Simulation summary

We ran LDA on r2SCAN+rVV10 geometries on a shorted capacitor of tetragonal (P4mm) PbTiO3 (001) between SrO-ended SrRuO3(001) electrodes (17 cation planes thick, ending in TiO2, at -3% biaxial strain, cubic perovskite SrRuO3 strained to fit the film, abrupt single-domain model) (remark: not checked against measurements; sensitive to spin; carriers spilled into the film in r2SCAN+rVV10, so barriers and fields reflect a pinned band edge, not the interface) and found that its E_⊥ in the film (normal to the film plane, negative if opposing P) is -6.6 MV/cm.

When an orthorhombic (Pca2_1) Hf₀.₅Zr₀.₅O₂(001) ferroelectric capacitor with Mo(110) electrodes at zero bias (8 cation planes thick, ordered alloy, bcc Mo strained to fit the film, abrupt single-domain model, polarization counted from cubic fluorite, with 1/2 O removed and 1/2 F added for each outermost cation at its top interface, polarized toward the top interface) is calculated with PBEsol on r2SCAN+rVV10 geometries (remark: not checked against measurements), the E_⊥ in the film (normal to the film plane, negative if opposing P) is -0.8 MV/cm.

When a ferroelectric o-phase (Pca21) HfO₂ (111) layer between two grounded N-terminated MoN (0001) contacts (6 cation planes thick, NiAs-type MoN strained to fit the film, abrupt single-domain model, polarization counted from cubic fluorite) is calculated with PBEsol on r2SCAN+rVV10 geometries (remark: not checked against measurements; the electrode is strained by up to 5.9%; an electrode reconstructed), the E_⊥ in the film (normal to the film plane, negative if opposing P) is -1.3 MV/cm.

When the Ag(001)/P4mm-BaTiO₃(001)/Ag(001) junction in short circuit (16 cation planes thick, ending in TiO2 below and BaO above, fcc Ag strained to fit the film, abrupt single-domain model, polarized toward the top interface) is calculated with PBEsol on r2SCAN+rVV10 geometries (remark: not checked against measurements; carriers spilled into the film in r2SCAN+rVV10, so barriers and fields reflect a pinned band edge, not the interface), the E_⊥ in the film (normal to the film plane, negative if opposing P) is 0.0 MV/cm.

When a shorted capacitor of polar (Pca21) Hf0.5Zr0.5O2 (001) between Ti-ended TiN(111) electrodes (8 cation planes thick, ordered alloy, rock-salt TiN strained to fit the film, abrupt single-domain model, polarization counted from cubic fluorite, with 1/2 O added for each outermost cation at its top interface, polarized toward the top interface) is calculated with TASK on r2SCAN+rVV10 geometries (remark: not checked against measurements), the E_⊥ in the film (normal to the film plane, negative if opposing P) is -3.5 MV/cm.

We ran PBEsol on r2SCAN+rVV10 geometries on a shorted capacitor of wurtzite AlN (0001) between Ru(0001) electrodes (10 cation planes thick, hcp Ru strained to fit the film, abrupt single-domain model) (remark: not checked against measurements; sensitive to the k-mesh) and found that its E_⊥ in the film (normal to the film plane, negative if opposing P) is 0.8 MV/cm.

When a shorted capacitor of wurtzite Al0.67Sc0.33N (0001) between Pt(111) electrodes (6 cation planes thick, ordered alloy with zigzag chains of the rarer cation, fcc Pt strained to fit the film, abrupt single-domain model) is calculated with TASK on r2SCAN+rVV10 geometries (remark: not checked against measurements; the film is so thin that its interfaces distort its middle), the E_⊥ in the film (normal to the film plane, negative if opposing P) is 1.8 MV/cm.

We ran RPBE on r2SCAN+rVV10 geometries on a shorted capacitor of wurtzite Al0.67Sc0.33N (0001) between Ti-ended TiN(111) electrodes (8 cation planes thick, ordered alloy with zigzag chains of the rarer cation, rock-salt TiN strained to fit the film, abrupt single-domain model, with 2/3 N added for each outermost cation at its top interface, polarized away from the top interface) (remark: not checked against measurements; the electrode is strained by up to 5.6%; an electrode reconstructed) and found that its E_⊥ in the film (normal to the film plane, negative if opposing P) is -1.1 MV/cm.

When the Pt(001)/P4mm-PbTiO₃(001)/Pt(001) junction in short circuit (17 cation planes thick, ending in TiO2, fcc Pt strained to fit the film, abrupt single-domain model, with Zr in place of all the outermost cations at its top interface, polarized away from the top interface) is calculated with r2SCAN+rVV10 (remark: not checked against measurements), the E_⊥ in the film (normal to the film plane, negative if opposing P) is 0.1 MV/cm.

When a shorted capacitor of polar (Pca21) Hf0.5Zr0.5O2 (111) between Ru(0001) electrodes (6 cation planes thick, ordered alloy, hcp Ru strained to fit the film, abrupt single-domain model, polarization counted from cubic fluorite, with 1/2 O added for each outermost cation at its top interface, polarized toward the top interface) is calculated with RPBE on r2SCAN+rVV10 geometries (remark: not checked against measurements), the E_⊥ in the film (normal to the film plane, negative if opposing P) is 3.4 MV/cm.

We ran RPBE on r2SCAN+rVV10 geometries on a shorted capacitor of wurtzite Al0.67Sc0.33N (0001) on Ti-ended TiN(111) and under Al(111) (8 cation planes thick, ordered alloy with zigzag chains of the rarer cation, rock-salt TiN and fcc Al strained to fit the film, abrupt single-domain model, polarized toward the top interface) (remark: not checked against measurements; the bottom electrode is strained by up to 5.6%) and found that its E_⊥ in the film (normal to the film plane, negative if opposing P) is 2.4 MV/cm.

We ran r2SCAN+rVV10 on a short-circuited Al(111)/wurtzite Al₀.₆₇Sc₀.₃₃N(0001)/Al(111) capacitor (8 cation planes thick, ordered alloy with zigzag chains of the rarer cation, fcc Al strained to fit the film, abrupt single-domain model) (remark: not checked against measurements; an electrode reconstructed) and found that its E_⊥ in the film (normal to the film plane, negative if opposing P) is 0.9 MV/cm.

When a short-circuited Ni(111)/Hf₀.₅Zr₀.₅O₂(111)/Ni(111) capacitor with the film in the ferroelectric Pca2_1 phase (6 cation planes thick, ordered alloy, fcc Ni strained to fit the film, abrupt single-domain model, polarization counted from cubic fluorite) is calculated with RPBE on r2SCAN+rVV10 geometries (remark: not checked against measurements), the E_⊥ in the film (normal to the film plane, negative if opposing P) is 0.4 MV/cm.

We ran r2SCAN+rVV10 on a SrRuO₃/t-BaTiO₃ (P4mm)/SrRuO₃ (001) junction with SrO-terminated electrodes at zero bias (short circuit) (17 cation planes thick, ending in TiO2, at -3% biaxial strain, cubic perovskite SrRuO3 strained to fit the film, abrupt single-domain model) (remark: not checked against measurements; sensitive to spin; carriers spilled into the film in r2SCAN+rVV10, so barriers and fields reflect a pinned band edge, not the interface) and found that its E_⊥ in the film (normal to the film plane, negative if opposing P) is -4.3 MV/cm.

When an orthorhombic (Pca2_1) Hf₀.₅Zr₀.₅O₂(001) ferroelectric capacitor with W(110) electrodes at zero bias (8 cation planes thick, ordered alloy, bcc W strained to fit the film, abrupt single-domain model, polarization counted from cubic fluorite, with 1 O added for each outermost cation at its top interface, polarized away from the top interface) is calculated with LDA on r2SCAN+rVV10 geometries (remark: not checked against measurements), the E_⊥ in the film (normal to the film plane, negative if opposing P) is -1.1 MV/cm.

When a SrVO₃/t-PbTiO₃ (P4mm)/SrVO₃ (001) junction with SrO-terminated electrodes at zero bias (short circuit) (17 cation planes thick, ending in TiO2, cubic perovskite SrVO3 strained to fit the film, abrupt single-domain model) is calculated with LDA on r2SCAN+rVV10 geometries (remark: not checked against measurements; sensitive to spin; carriers spilled into the film in r2SCAN+rVV10, so barriers and fields reflect a pinned band edge, not the interface), the E_⊥ in the film (normal to the film plane, negative if opposing P) is -3.5 MV/cm.

When a shorted capacitor of wurtzite Al0.67Sc0.33N (0001) between V-ended VN(111) electrodes (8 cation planes thick, ordered alloy with zigzag chains of the rarer cation, rock-salt VN strained to fit the film, abrupt single-domain model) is calculated with r2SCAN+rVV10 (remark: not checked against measurements; an electrode reconstructed), the E_⊥ in the film (normal to the film plane, negative if opposing P) is 4.6 MV/cm.

We ran LDA on r2SCAN+rVV10 geometries on a shorted capacitor of tetragonal (P42/nmc) ZrO2 (100) between W(110) electrodes (8 cation planes thick, clamped to the polar phase's lattice, pseudocubic indices, fourfold axis in the plane along the polar phase's long axis, bcc W strained to fit the film, abrupt single-domain model) (remark: not checked against measurements) and found that its magnitude of E_⊥ in the film is 0.3 MV/cm.

We ran RPBE on r2SCAN+rVV10 geometries on a shorted capacitor of polar (Pca21) HfO2 (001) between B-ended TiB2(0001) electrodes (8 cation planes thick, AlB2-type TiB2 strained to fit the film, abrupt single-domain model, polarization counted from cubic fluorite) (remark: not checked against measurements) and found that its E_⊥ in the film (normal to the film plane, negative if opposing P) is 2.8 MV/cm.

When a short-circuited Pt(111)/wurtzite Ga₀.₆₇Sc₀.₃₃N(0001)/Pt(111) capacitor (8 cation planes thick, ordered alloy with zigzag chains of the rarer cation, fcc Pt strained to fit the film, abrupt single-domain model) is calculated with LDA on r2SCAN+rVV10 geometries (remark: not checked against measurements), the E_⊥ in the film (normal to the film plane, negative if opposing P) is 1.3 MV/cm.

When a shorted capacitor of tetragonal (P4mm) KNbO3 (001) between TiC(001) electrodes (17 cation planes thick, ending in KO, rock-salt TiC strained to fit the film, abrupt single-domain model) is calculated with RPBE on r2SCAN+rVV10 geometries (remark: not checked against measurements; the electrode is strained by up to 8.1%; sensitive to the k-mesh; carriers spilled into the film in r2SCAN+rVV10, so barriers and fields reflect a pinned band edge, not the interface), the E_⊥ in the film (normal to the film plane, negative if opposing P) is -2.1 MV/cm.

When a short-circuited Cu(111)/ZrO₂(111)/Cu(111) capacitor with the film in the ferroelectric Pca2_1 phase (6 cation planes thick, fcc Cu strained to fit the film, abrupt single-domain model, polarization counted from cubic fluorite) is calculated with LDA on r2SCAN+rVV10 geometries (remark: not checked against measurements; the electrode is strained by up to 5.3%), the E_⊥ in the film (normal to the film plane, negative if opposing P) is -1.0 MV/cm.

We ran PBEsol on r2SCAN+rVV10 geometries on a shorted capacitor of wurtzite AlN (0001) between Al(111) electrodes (6 cation planes thick, fcc Al strained to fit the film, abrupt single-domain model) (remark: not checked against measurements; the film is so thin that its interfaces distort its middle; an electrode reconstructed) and found that its E_⊥ in the film (normal to the film plane, negative if opposing P) is 0.7 MV/cm.

When an orthorhombic (Pca2_1) ZrO₂(001) ferroelectric capacitor with V(110) electrodes at zero bias (8 cation planes thick, bcc V strained to fit the film, abrupt single-domain model, polarization counted from cubic fluorite) is calculated with LDA on r2SCAN+rVV10 geometries (remark: not checked against measurements; a band edge is near the Fermi level in r2SCAN+rVV10, so carriers may spill into the film), the E_⊥ in the film (normal to the film plane, negative if opposing P) is -2.6 MV/cm.

We ran PBEsol in Quantum ESPRESSO on r2SCAN+rVV10 geometries on a capacitor at V = 0 (film: wurtzite AlN (0001), both electrodes: HfN (111) with Hf termination) (8 cation planes thick, rock-salt HfN strained to fit the film, abrupt single-domain model) (remark: not checked against measurements) and found that its E_⊥ in the film (normal to the film plane, negative if opposing P) is 8.8 MV/cm.

When a shorted capacitor of tetragonal (P4mm) BaTiO3 (001) between Cr(001) electrodes (16 cation planes thick, ending in TiO2 below and BaO above, bcc Cr strained to fit the film, single domain, polarized away from the top interface, reached by spontaneous reversal from the opposite polarity) is calculated with r2SCAN+rVV10 (remark: not checked against measurements; carriers spilled into the film in r2SCAN+rVV10, so barriers and fields reflect a pinned band edge, not the interface), the E_⊥ in the film (normal to the film plane, negative if opposing P) is 1.7 MV/cm.

We ran r2SCAN+rVV10 on a shorted capacitor of tetragonal (P4mm) PbTiO3 (001) between Ag(001) electrodes (17 cation planes thick, ending in PbO, fcc Ag strained to fit the film, abrupt single-domain model) (remark: not checked against measurements; the electrode is strained by up to 5.0%; sensitive to the k-mesh; a band edge is near the Fermi level in r2SCAN+rVV10, so carriers may spill into the film) and found that its E_⊥ in the film (normal to the film plane, negative if opposing P) is -4.4 MV/cm.

When a short-circuited capacitor of tetragonal P4mm BaTiO₃(001) with Rh-terminated RhAl(001) electrodes (17 cation planes thick, ending in TiO2, CsCl-type RhAl strained to fit the film, abrupt single-domain model) is calculated with r2SCAN+rVV10 (remark: not checked against measurements; the electrode is strained by up to 5.7%; carriers spilled into the film in r2SCAN+rVV10, so barriers and fields reflect a pinned band edge, not the interface), the E_⊥ in the film (normal to the film plane, negative if opposing P) is -1.6 MV/cm.

We ran PBEsol in Quantum ESPRESSO on r2SCAN+rVV10 geometries on a shorted capacitor of wurtzite Al0.67Sc0.33N (0001) between Zr-ended ZrN(111) electrodes (8 cation planes thick, ordered alloy with zigzag chains of the rarer cation, rock-salt ZrN strained to fit the film, abrupt single-domain model) (remark: not checked against measurements; a band edge may be pinned at the Fermi level) and found that its E_⊥ in the film (normal to the film plane, negative if opposing P) is -2.3 MV/cm.

We ran TASK on r2SCAN+rVV10 geometries on an orthorhombic (Pca2_1) ZrO₂(111) ferroelectric capacitor with Ru(0001) electrodes at zero bias (6 cation planes thick, hcp Ru strained to fit the film, abrupt single-domain model, polarization counted from cubic fluorite) (remark: not checked against measurements) and found that its E_⊥ in the film (normal to the film plane, negative if opposing P) is 1.6 MV/cm.

We ran TASK on r2SCAN+rVV10 geometries on a shorted capacitor of polar (Pca21) Hf0.5Zr0.5O2 (001) between NbN(001) electrodes (8 cation planes thick, ordered alloy, rock-salt NbN strained to fit the film, abrupt single-domain model, polarization counted from cubic fluorite) (remark: not checked against measurements; the electrode is strained by up to 6.6%; the film became distorted at an interface) and found that its E_⊥ in the film (normal to the film plane, negative if opposing P) is -4.9 MV/cm.

We ran TASK on r2SCAN+rVV10 geometries on a shorted capacitor of tetragonal (P4mm) KNbO3 (001) between Ag(001) electrodes (16 cation planes thick, ending in NbO2 below and KO above, fcc Ag strained to fit the film, abrupt single-domain model, polarized toward the top interface, reached by spontaneous reversal from the opposite polarity) (remark: not checked against measurements; sensitive to the k-mesh; carriers spilled into the film in r2SCAN+rVV10, so barriers and fields reflect a pinned band edge, not the interface) and found that its E_⊥ in the film (normal to the film plane, negative if opposing P) is 4.4 MV/cm.